[ωB97M-V/SMD//B3LYP-D4] transition state 2 of the aqueous-phase Zr(OH)2F-OZr(OH)3 + HF reaction (Zr–O scission, cluster model of ZrO2), 3 further explicit waters, etchant at 1 mol/L, a path on which the metal first binds the new group; at this point: 2 H transfers: WBI of the Zr–O bond to the leaving group = 0.75, intrinsic atomic orbital partial charge on the central zirconium atom = 1.79 e, net atomic charge of the leaving O from IAO population analysis = -0.88 e